Calculated properties

Crystal	Space group	System	Functional	Remark	Result
ordered Sr₀.₅Ca₀.₅Te₂	P4/nbm	-	SevenNet-0 (machine-learned potential)	-	formation energy per atom -1.10 eV per atom
GaRh₃	-	(111) film, ≈13-Å-thick layer	rev-vdW-DF2	-	electronic density of states near the Fermi level (within about 0.2 eV) 1.284 states/eV per atom
TaWMo	Fmm2	(100) surface, 7.9 Å film	r2SCAN+rVV10	-	work function Φ 4.18 eV
RhTeCl	-	sheet	HISS	-	electron affinity χ 4.11 eV
Ni₉CoMn₂	P4/mmm	-	r2SCAN	-	unit-cell edge length a 3.519 Å; c 10.64 Å
Pd₄Rh	R-3m	-	PBEsol	without LO-TO splitting	top zone-centre optical mode 237 cm^-1
YMg₆Ca₂	P6/mmm	neutral V_Mg, relative to the pure elements, supercell of 27 atoms	r2SCAN	-	ΔEf 1.19 eV
delafossite InAgO₂	-	Cr_Ag, 14.3% Cr-doped	r2SCAN	-	total magnetic moment per cell 4.926 μB